Formula, System, Method, Remark, Result
Sb adatom on a freestanding 2H-WSe₂ monolayer, -, HSE06, "such sites, shapes and spins missed their lab check", "net spin moment (charge +1) 2 μB; distance from the Sb atom to its nearest neighbour, Se (charge +1) 2.60 Å; height of the Sb atom above the sheet's outer atomic plane (charge +1) 2.52 Å; Bader charge of the Sb atom (charge +1) 0.53 e; net spin moment (charge 0) 3 μB; distance from the Sb atom to its nearest neighbour, Se (charge 0) 4.05 Å"
amorphous Ga2O3, "O atom (bonded to 3 Ga; 2.85 Å from the defect) at an O vacancy holding one H (charge -1; as H on metal; the missing O was bonded to 3 Ga; nearest metals Ga at 1.6 Å, Ga at 1.9 Å, Ga at 2.4 Å, Ga at 3.2 Å and Ga at 3.5 Å)", LAK on r2SCAN geometries, "such values missed their lab check; a learned potential made the glass; metals trap two of the electrons, and in HSE06 such forms are almost never as stable as charge +1", quadrupole coupling C_Q of ¹⁷O 5.04 MHz